First-principles data

## Os2Se5 (space group No. 12)
PBEsol results
mean atomic volume: 22.8 A^3/atom

## BeHgSn2As4 (space group I-42m)
MACE-MPA-0 (machine-learned potential) results
remark: without LO-TO splitting
highest Γ-point phonon frequency: 494 1/cm

## AlMo4 (space group No. 87)
HSE06 results
density of states N(E) averaged over approximately EF ± 0.2 eV: 0.425 states/eV per atom
G_VRH: 126.5 GPa
Young's modulus E in the Hill approximation: 323.8 GPa
c11: 412.2 GPa
c12: 146.4 GPa
c13: 166.6 GPa

## MgZr4Zn (space group No. 123)
r²SCAN results
remark: doubtful: it relaxed to a cell whose proportions differ from the given one's by over 8%
density of states N(E) averaged over approximately EF ± 0.4 eV: 0.840 states/eV per atom

## MgHg4STe4 (space group Imm2)
HISS results
effective mass of electrons: 0.06 m₀

## B2AsSb (space group No. 115), +4.5% shear strain between [100] and [001]
GW (G₀W₀@HSE06) results
calculated minimum direct band gap: 1.492 eV

## Cd3Ga3Sb3SeS2 (space group No. 8)
PBEsol results
mean atomic volume: 27.2 A^3/atom

## MgSc2Sn (space group No. 123)
SG4 results
lowest optical-branch frequency at the BZ center (negative for an imaginary mode): 142.4 1/cm

## Mg2InHf3Ir6 (space group Immm)
r²SCAN results
cell parameter a: 4.418 Å
b-axis lattice constant: 6.690 Å
c-axis lattice parameter: 13.25 Å
theoretical density: 15.70 g cm⁻³
average nearest-neighbor distance ⟨dNN⟩: 2.749 Å

## 2H-WSe2 (space group P63/mmc), +3% uniaxial strain along [11-20], other dimensions held
rev-vdW-DF2 results
ΔE vs. the undeformed cell: 10.01 meV per atom
tension-positive uniaxial stress: 5.066 GPa

## CsScS2 (space group No. 194), -4.5% uniaxial strain along [1-100]
r²SCAN results
remark: without LO-TO splitting
highest Γ-point phonon frequency: 377 1/cm

## Ca3PbGa4O10 (space group No. 1)
r²SCAN results
mean high-frequency relative permittivity: 4.057
n_avg (long-wavelength limit, mean over directions): 2.014

## MgCdS2 (space group R3m), +0.75% biaxial strain in the (0001) plane
DD-PBE0 results
calculated minimum direct band gap: 3.244 eV

## AuC2N3 (space group No. 63), -1.2% biaxial strain in the (001) plane
r2SCAN+D3(BJ) results
ΔE vs. the undeformed cell: 0.512 meV per atom
average in-plane stress (tensile positive): -0.511 GPa

## InAl2GaBAs5 (space group Cm)
PBEsol results
direction-averaged hole mass mh (harmonic mean): 0.153 m₀
G_VRH: 42.74 GPa
Young's modulus E in the Hill approximation: 107.5 GPa
highest Gamma-point phonon wavenumber of the calculated cell: 587.5 1/cm
energy of mixing ΔE_mix (reference states: InAl2B2As5 and InAl2Ga2As5, both in space group Imm2): 15.50 meV per atom
νH: 0.258

## Nb5Pt3 (space group No. 65)
WC results
density of states N(E) averaged over approximately EF ± 0.2 eV: 0.753 states/eV per atom

## Ca4BiTe2Cl (space group No. 139)
r2SCAN50 results
calculated minimum direct band gap: 3.931 eV

## LaScTa2O8 (space group No. 5), -2% biaxial strain in the (100) plane
PET-MAD-S 1.6+D3(BJ) (machine-learned potential) results
mean atomic volume: 12.0 A^3/atom

## In2Ga3BAs6 (space group No. 25)
r2SCAN+SOC results
mean atomic volume: 22.9 A^3/atom

## NaLiTe (space group No. 129)
PBEsol results
c33: 41.74 GPa
c44: 14.40 GPa
νH: 0.251
polycrystalline longitudinal sound velocity: 3.549 km s⁻¹
transverse acoustic velocity vT in polycrystalline form: 2.047 km s⁻¹
Debye temperature ΘD from the average sound velocity: 233.2 K

## CdZn6Te7 (space group R3m)
PBEsol results
c13: 28.99 GPa
c33: 90.38 GPa
c44: 19.15 GPa
νH: 0.303
polycrystalline longitudinal sound velocity: 3.677 km s⁻¹
transverse acoustic velocity vT in polycrystalline form: 1.956 km s⁻¹

## LuTi2Ga4 (space group No. 139)
r²SCAN results
remark: without LO-TO splitting
highest Γ-point phonon frequency: 306 1/cm

## Ru3CuAl2 (space group No. 123)
HSE06 results
lowest optical-branch frequency at the BZ center (negative for an imaginary mode): 114.4 1/cm

## LaCu3 (space group No. 166)
PBEsol results
electron-phonon resistivity at 300 K: 26.6 uOhm cm